Simulation summary

formula; space group; case; functional; result
WPtCd; P4/nmm; -1.5% biaxial strain in the (001) plane; PBEsol; "density of states within about 0.2 eV of the Fermi energy 0.415 states/eV per atom; total energy per atom referenced to zero strain 9.670 meV/atom; average in-plane stress (tensile positive) -6.245 GPa"
GaAl3SbAs3; R3m; -3.6% uniaxial strain along [1-100], other dimensions held; r²SCAN; "mean nearest-neighbour (NN) spacing 2.449 Å; minimum first-shell distance around As 2.431 Å; longest As bond length in the first coordination shell 2.465 Å"
Na3In2GaO6; C2/m, monoclinic; -; HSE06; calculated bandgap energy 3.80 eV
Pd3FeZn2; P4/mmm; -; PBEsol; "polycrystalline transverse sound velocity 2.603 km s⁻¹; θ_D^el 364.1 K"